Calculations on alpha-BaZn2As2 (Pnma) with strained cells' stresses (r2SCAN) yield a P-wave modulus M as provided to AMSET of 105 GPa.
Calculations on the GeNbRh(101) surface (Pnma, orthorhombic) with r²SCAN yield a vacuum work function of 4.18 eV.
With BEEF-vdW, we obtain for SiZr3 (P42/n, tetragonal) (compare: mixture) a formation energy calculated with the BEEF-vdW functional of -0.568 eV per atom, a standard deviation σ_BEEF of the formation energy E_f of 0.088 eV per atom, a spread of ΔE = E − E(competing-phase mixture) of 19 meV atom⁻¹ and a fraction of ensemble samples in which its formation from the competing phases is energetically favourable of 15 %. In the lab, it shows a formation enthalpy of -52 kcal/mol (single crystal, 298.15 K).
Calculations on InNaTe2 (Ibam, orthorhombic) (spin polarisation off) with r2SCAN+rVV10 yield a crystal density of 5.27 g/cm3 and a cohesive energy (E_coh) of 2.93 eV per atom.
With HSE06, we obtain for AsCaLi (Pnma, orthorhombic) a calculated bandgap of 1.84 eV.
Calculations on SnSiO4 (P3121) with r²SCAN yield a G-modulus of 17 GPa and an elastic modulus of 43 GPa.
Calculations on GaO4ScZn (P2/m, monoclinic) with DD-r2SCANH with spin-orbit coupling yield a calculated bandgap of 5.35 eV.
Calculations on the AgSc2Si2(211) surface (P4/mbm, tetragonal) with PBEsol yield a surface energy of 1.50 J/m².
Calculations on InMg8 (C2/m, monoclinic) (spin-orbit: if heavy) with anisotropic Eliashberg theory in r2SCAN yield an anisotropic Migdal–Eliashberg critical temperature T_c (r²SCAN, SOC-corrected where applicable) of 0.0 K.
Calculations on the (14-50) surface of HgTl6 (R-3) with r²SCAN yield a vacuum work function of 3.59 eV.
With r²SCAN, we obtain for the Fe13Re3(211) surface (Amm2, orthorhombic) a surface energy of 2.88 J/m².
Calculations on HfZr2N4 (Pnma) with HSE06 yield a wavenumber of the most intense infrared band calculated with HSE06 of 352 cm-1, an IR intensity of the strongest mode (HSE06) of 3555 km/mol per formula unit, a summed intensity of all IR-active modes per unit volume with the HSE06 hybrid functional of 186.60 km/mol per Å³, a relative contribution of the most intense peak to the total infrared intensity at the HSE06 level of 24 % and a highest zone-centre vibrational wavenumber from HSE06, excluding the LO shift of 782 cm-1.